{"formula": "diamond cubic Si", "sg": "Fd-3m", "case": "platinum–boron defect pair (Pt_Si–B_Si)", "xc": "r2SCAN meta-GGA", "transition level ε(+/0) measured from the VBM [eV]": 0.16, "acceptor ionization energy (0/-) [eV]": 0.57}
{"formula": "Sc3FeSi3", "sg": "C2/m", "case": "(20-1) surface plane, terminated by Sc over Sc2Si", "xc": "r2SCAN meta-GGA", "surface energy [J m-2]": 1.2}
{"formula": "ordered MgSn0.5Si0.5As2", "sg": "I-4", "case": "arsenic-site vacancy, in the growth that favours it most", "xc": "r2SCAN+rVV10 with HSE06 band edges", "ΔHf (EF = E_VBM + Eg/2) [eV]": 2.31}
{"formula": "YPtP", "sg": "P-6m2", "case": "(0001) surface, ending in half a plane of Y over PtP", "xc": "r2SCAN meta-GGA", "mean of the two principal surface stresses (tension positive) [N/m]": -0.7}
{"formula": "4H-SiC", "sg": "P6_3mc", "case": "fluorine–boron defect pair (F_C–B_Si)", "xc": "HSE06 hybrid DFT", "transition level ε(2+/0) measured from the VBM [eV]": 1.76, "transition level ε(2+/0) measured down from the CBM [eV]": 1.38}
{"formula": "AlTi2O5", "sg": "Cmcm", "case": "(001) surface plane, terminated by Ti over O", "xc": "r2SCAN meta-GGA", "surface energy [J m-2]": 1.3}
{"formula": "Cs2YbCl4", "sg": "I4/mmm", "case": "(001) surface plane, terminated by Cl over Cs", "xc": "r2SCAN+rVV10", "remark": "The ionisation energy lies outside the usual range, so it may be wrong", "mean of the two principal surface stresses (tension positive) [N/m]": 0.1}
{"formula": "spinel ZnAl2Se4", "case": "(111) surface plane, terminated by a half layer of Al over Se, from the bulk band edges", "xc": "HSE06 hybrid DFT", "E_vac − E_CBM [eV]": 4.6}
{"formula": "hexagonal La2O3", "case": "vacancy–silicon defect pair (V_La–Si_La)", "xc": "HSE06 hybrid DFT", "remark": "Si_La–v_La can rearrange into a lower defect", "metastable transition level ε(-/2-) measured from the VBM [eV]": 1.01, "metastable transition level ε(-/2-) measured down from the CBM [eV]": 4.29, "metastable transition level ε(2-/3-) measured from the VBM [eV]": 5.15, "metastable transition level ε(2-/3-) measured down from the CBM [eV]": 0.16}
{"formula": "gamma-Y2Si2O7", "case": "nitrogen incorporated on the oxygen sublattice, site 2a at 0 0 0", "xc": "r2SCAN with HSE06 band edges", "zero-phonon line for electron capture in charge state 0 [eV]": 3.95, "structural relaxation energy after a defect of charge 0 captures an electron [eV]": 1.29, "⟨ħω⟩ (e⁻ capture, initial q = 0) [meV]": 85, "lower limit of the Huang-Rhys parameter for electron capture at q = 0": 15.2, "classical ΔEb for nonradiative electron capture at charge 0 [eV]": 1.37, "emission maximum assuming radiative electron capture by a center of charge 0 [eV]": 2.66}
{"formula": "CaLa2TiO6", "sg": "P21/c", "case": "(010) surface, ending in O over O and LaO, from the bulk band edges", "xc": "r2SCAN meta-GGA", "E_vac − E_CBM [eV]": 2.3}
{"formula": "Ca3WO6", "sg": "R-3", "case": "O vacancy, site 18f at 0.03 0.19 0.4", "xc": "r2SCAN with HSE06 band edges", "remark": "further charges may be stable", "transition level ε(2+/+) measured from the VBM [eV]": 3.36, "transition level ε(2+/+) measured down from the CBM [eV]": 1.52, "transition level ε(+/0) measured from the VBM [eV]": 4.11, "donor ionization energy (+/0) [eV]": 0.76}